First-principles data

Calculations on a (10$\bar{1}$1)-oriented surface of MAX-phase Hf$_{2}$SnN with r2SCAN yield a work function Φ of 3.71 eV.